With r2SCAN+U, we obtain for Mn1 O9 Sb2 Sr3 [P-3m1] (remark: has imaginary modes) a maximum imaginary frequency in the phonon spectrum (given as negative) of -154 cm-1.
With r2SCAN, we obtain for Bi2 La2 O12 Ti3 [Fmm2] (remark: has imaginary modes) a maximum imaginary frequency in the phonon spectrum (given as negative) of -194 cm-1, an upper limit of the phonon spectrum of 877 cm-1 and a frequency of the uppermost LO branch as q → 0 of 845 cm-1.
Calculations on F1 La3 O12 Se4 [P6_3mc] with r2SCAN (remark: has imaginary modes) yield a maximum imaginary frequency in the phonon spectrum (given as negative) of -14 cm-1, an upper limit of the phonon spectrum of 862 cm-1 and a frequency of the uppermost LO branch as q → 0 of 862 cm-1.
With r2SCAN, we obtain for AgSb(SO4)2 [R-3] (remark: has imaginary modes) a maximum imaginary frequency in the phonon spectrum (given as negative) of -115 cm-1, an upper limit of the phonon spectrum of 1271 cm-1 and a frequency of the uppermost LO branch as q → 0 of 1271 cm-1.
Calculations on Pd5 Se1 [C2/m] with r2SCAN (remark: has imaginary modes) yield a maximum imaginary frequency in the phonon spectrum (given as negative) of -47 cm-1 and an upper limit of the phonon spectrum of 212 cm-1.
With r2SCAN, we obtain for Ba3 O5 Ti1 [I4/mcm] (remark: has imaginary modes) a maximum imaginary frequency in the phonon spectrum (given as negative) of -94 cm-1, an upper limit of the phonon spectrum of 799 cm-1 and a frequency of the uppermost LO branch as q → 0 of 798 cm-1.
With r2SCAN+U, we obtain for Fe2 O9 Sr3 V1 [P-3m1] (remark: has imaginary modes) a maximum imaginary frequency in the phonon spectrum (given as negative) of -72 cm-1.
With r2SCAN, we obtain for Cr1 O1 P1 Si1 [P4/nmm] (remark: has imaginary modes) a maximum imaginary frequency in the phonon spectrum (given as negative) of -51 cm-1 and an upper limit of the phonon spectrum of 576 cm-1.